According to HSE06, ordered Cs0.5Rb0.5AuO2 in #38 (at 2 GPa) has a calculated smallest direct gap of 3.805 eV. At the PET-OMat-S (machine-learned potential) level, Al3P2As in I-4m2 (+1.5% biaxial strain in the (001) plane) shows a lowest optical phonon at the zone centre (negative if imaginary) of 105.9 cm⁻¹, a mean lattice thermal conductivity at 300 K of 43.73 W/(m K), a lattice thermal conductivity across the c axis at 300 K of 50.77 W/(m K) and a mean lattice thermal conductivity at 300 K with a single isotope of each element of 43.73 W/(m K). According to PBEsol, the ruthenium boride Ru2B in #58 has a volume of 12 Å³ per atom. According to LDA, Pb3SnSe3Te in #160 has a volume of 30 Å³ per atom. At the SevenNet-0 (machine-learned potential) level, ordered Cd0.4Zn0.6Se0.8Te0.2 in #160 (on the lattice of Mg2Zn3Se4Te) shows a lowest optical phonon at the zone centre (negative if imaginary) of 20.44 cm⁻¹. According to rev-vdW-DF2, the cesium rhenium chloride CsReCl6 in #148 has a density of states within about 0.2 eV of the Fermi level of 0.638 states/eV per atom, a spin polarisation near the Fermi level of 99.99 % and a largest spin moment on one atom of 1.522 μB. According to HISS, In5P2Sb3 in I-4m2 has a calculated smallest direct gap of 0.688 eV. According to HSE06, cubic diamond (carbon) (+1.2% uniaxial strain along [111]) has a calculated band gap of 5.3 eV. In the lab, C (diamond, Fd-3m) shows a band gap of 5.47 eV (undoped). At the PBEsol level, Mg2HgZnTe4 in Pmm2 (+1.6% biaxial strain in the (100) plane, other dimensions held) (remark: doubtful) shows a mean electronic relative permittivity of 8.283 and a long-wavelength refractive index (mean over directions) of 2.878. At the PET-OMAD-S (machine-learned potential) level, SnPb3STe3 in #160 (remark: without LO-TO splitting) shows a top optical phonon of 181 cm⁻¹. At the PBEsol+SOC level, Na3ClBr2 in P-3m1 shows an elastic Debye temperature of 238.1 K. According to r2SCAN, ordered Cd0.5Mg0.5S0.5Se0.5 in #8 has a density of 4.001 g/cm³, a mean distance to the nearest neighbour of 2.521 Å, a lattice constant a of 15.39 Å, a lattice constant b of 4.180 Å, a lattice constant c of 7.241 Å and a β of the conventional cell of 118.0 °.